Computed values

We ran SevenNet-l3i5 (machine-learned potential) on ScBiFe2O6 (space group R3) and found that its G_H is 58.13 GPa, its Hill Young's modulus E_H is 152.8 GPa, its C11 is 248.3 GPa, its C12 is 129.1 GPa, its C13 is 85.87 GPa and its C33 is 172.5 GPa. When Sn3N4 (γ, spinel, Fd-3m) is measured, the shear modulus is 64 GPa (nanoindentation). When β-Sn3N4 (space group P63/m) is calculated with PET-MAD-S 1.6 (machine-learned potential), the G_H is 32.63 GPa, the Hill Young's modulus E_H is 89.52 GPa, the C11 is 148.7 GPa, the C12 is 107.8 GPa, the C13 is 71.79 GPa and the C33 is 257.4 GPa. We ran MACE-MPA-0 (machine-learned potential) on Hf₂ZrNbO₈ (space group C222) and found that its G_H is 43.10 GPa, its Hill Young's modulus E_H is 117.8 GPa, its Poisson's ratio (Voigt–Reuss–Hill average) is 0.367, its longitudinal wave velocity of the polycrystalline aggregate is 5.609 km s⁻¹, its speed of sound (shear waves, polycrystal) is 2.571 km s⁻¹ and its θ_D^el is 356.2 K. We ran PET-MAD-S 1.6 (machine-learned potential) on GaY2BSb4 (space group Pm) and found that its G_H is 34.08 GPa, its Hill Young's modulus E_H is 84.50 GPa, its Poisson's ratio (Voigt–Reuss–Hill average) is 0.240, its longitudinal wave velocity of the polycrystalline aggregate is 4.191 km s⁻¹, its speed of sound (shear waves, polycrystal) is 2.452 km s⁻¹ and its θ_D^el is 268.9 K. We ran SevenNet-l3i5 (machine-learned potential) on HfZr₄O₁₀ (space group I4/m) and found that its G_H is 95.64 GPa, its Hill Young's modulus E_H is 252.7 GPa, its C11 is 431.6 GPa, its C12 is 158.3 GPa, its C13 is 115.8 GPa and its C33 is 473.2 GPa. When ScInO3 (space group R32) is calculated with DFT (PBE), the G_H is 65.20 GPa, the Hill Young's modulus E_H is 172.1 GPa, the C11 is 271.5 GPa, the C12 is 139.8 GPa and the C13 is 104.3 GPa. When MgCd₂S₂Se (space group P3m1) is calculated with DFT (PBEsol), the G_H is 16.81 GPa, the Hill Young's modulus E_H is 45.93 GPa, the C11 is 86.08 GPa, the C12 is 46.29 GPa and the C13 is 40.32 GPa. We ran PET-OMat-S (machine-learned potential) on PbSi₃C₂Ge₂ (space group Pm) and found that its G_H is 36.20 GPa and its Hill Young's modulus E_H is 91.87 GPa. We ran PET-MAD-S 1.6 (machine-learned potential) on TiAl₃N₄ (space group P4̄3m) and found that its G_H is 118.5 GPa, its Hill Young's modulus E_H is 296.7 GPa, its C11 is 304.6 GPa, its C12 is 146.6 GPa and its C44 is 155.5 GPa. We ran PET-MAD-S 1.6 (machine-learned potential) on GaIn₂PAs₂ (space group I4̄m2) and found that its G_H is 31.11 GPa, its Hill Young's modulus E_H is 79.63 GPa, its C11 is 107.3 GPa, its C12 is 25.21 GPa, its C13 is 47.31 GPa and its C33 is 88.79 GPa. We ran SevenNet-l3i5+D3(BJ) (machine-learned potential) on As₃Ga₂AlN₆ (space group Cm) and found that its G_H is 40.01 GPa, its Hill Young's modulus E_H is 105.1 GPa, its Poisson's ratio (Voigt–Reuss–Hill average) is 0.314, its longitudinal wave velocity of the polycrystalline aggregate is 5.460 km s⁻¹, its speed of sound (shear waves, polycrystal) is 2.844 km s⁻¹ and its θ_D^el is 399.9 K. We ran MACE-MPA-0 (machine-learned potential) on Ba2TaTiO6 (space group P4/mmm) and found that its G_H is 86.63 GPa, its Hill Young's modulus E_H is 216.8 GPa, its C11 is 292.1 GPa, its C12 is 99.20 GPa, its C13 is 87.52 GPa and its C33 is 199.9 GPa. We ran PET-OMat-S (machine-learned potential) on In₂GaP₃ (space group I4̄m2) and found that its G_H is 35.54 GPa, its Hill Young's modulus E_H is 89.72 GPa, its C11 is 116.4 GPa, its C12 is 24.45 GPa, its C13 is 47.08 GPa and its C33 is 95.92 GPa. When Al2PAs (space group R3m) is calculated with DFT (PBEsol), the G_H is 42.53 GPa, the Hill Young's modulus E_H is 108.2 GPa, the C11 is 144.3 GPa, the C12 is 51.23 GPa and the C13 is 42.17 GPa. When W3MoGeSi7 (space group I4mm) is calculated with SevenNet-0 (machine-learned potential), the G_H is 57.77 GPa, the Hill Young's modulus E_H is 158.2 GPa, the C11 is 257.9 GPa, the C12 is 143.1 GPa, the C13 is 163.0 GPa and the C33 is 407.3 GPa. We ran GFN1-xTB (tight binding) on Pb₄CdSe₅ (space group I4/mmm) and found that its G_H is 30.21 GPa, its Hill Young's modulus E_H is 79.94 GPa, its C11 is 133.8 GPa, its C12 is 101.7 GPa, its C13 is 26.07 GPa and its C33 is 122.2 GPa.